DFT results

Cs2NaCmF6 [Fm-3m] / r²SCAN / closest curium–fluorine separation: 2.27 angstrom / closest Na–F contact distance: 2.31 angstrom / closest Cs–F contact distance: 3.24 angstrom